compound; case; theory; remark; result
near-interfacial V_O in a stack of nitrided SiO2 on the polar basal planes of 4H-SiC; 0.4 Å into the amorphous SiO2 from interface 1, the Si face, (0001), of 4H-SiC against nitrided SiO2, total charge 0, reaction: Si-Si + HF → Si-F + H-Si; HISS; "one path at one site in one model; may include a change elsewhere in the stack; not checked against measurements"; "initial-state energy on the reaction path, measured from the bare neutral site and isolated HF -0.16 eV; energy of the transition state with respect to the neutral site plus free HF 1.02 eV; final-state energy relative to the isolated neutral site and gas-phase HF -1.69 eV"
regular Ga-O bond in the near-interface region of Al2O3 on the (0001) surface of GaN; 0.1 Å into the amorphous Al2O3 from interface 1, the Ga face, (0001), of GaN against Al2O3, total charge 0, reaction: among the atoms of Ga-O + HF, a step that breaks Ga-O, Al-F, O-H and Al-F and forms Ga-F, O-H, O-Al and O-Al; HSE06; "one path at one site in one model; not checked against measurements"; "initial-state energy on the reaction path, measured from the bare neutral site and isolated HF -0.82 eV; final-state energy relative to the isolated neutral site and gas-phase HF 0.43 eV"